Simulation summary

Formula & Space group & Case & Functional & Remark & Result \\
\hline
Te & P3121 & +3% shear strain between [0001] and [1-100] & PBEsol & doubtful: it relaxed to a cell whose proportions differ from the given one's by over 8% & lowest zone-center optical phonon frequency (negative if imaginary) 80.53 cm^-1 \\
Rb2PdH6 & Fm-3m & at 3 GPa & PBEsol & - & average volume per atom 14.5 Å³ per atom \\
AgGa4InSe4Te4 & P-42m, tetragonal & - & LDA & doubtful: the gap is so narrow that the bands may be inverted & electron band mass 0.05 mₑ \\
AlGa3N2Sb2 & Cmm2, orthorhombic & - & r²SCAN & - & average volume per atom 18.6 Å³ per atom \\
intermetallic NiAuSn & I4/mmm, tetragonal & under uniaxial strain of +1.5% in the [100] direction, other dimensions fixed & SevenNet-0 (machine-learned potential) & - & lowest zone-center optical phonon frequency (negative if imaginary) 42.88 cm^-1 \\
intermetallic PtAu & R-3m, rhombohedral & - & SG4 & - & average volume per atom 15.9 Å³ per atom \\
C5Mo2Si3 & R3m, rhombohedral & - & r2SCAN+SOC & - & N(E) within ~0.2 eV of EF 0.358 states/eV per atom \\
MgSnBr6 & R-3 & - & evGW0@r2SCAN & - & calculated direct band gap 3.223 eV \\
intermetallic VAu & P4/mmm, tetragonal & keeping the VPt lattice & HSE12s & - & N(E) within ~0.2 eV of EF 0.521 states/eV per atom; average vF 4.938 10⁵ m/s \\
Al4AsN2P & Pmm2, orthorhombic & - & PBEsol & - & formation energy per atom -0.67 eV per atom \\
Ca2Cd3ZnO6 & C2 & - & BLYP & - & formation energy per atom -1.93 eV per atom \\
Co2Ge2Si & P-3m1, trigonal & - & MACE-MPA-0 (machine-learned potential) & without LO-TO splitting & highest optical phonon frequency at Γ 311 cm^-1 \\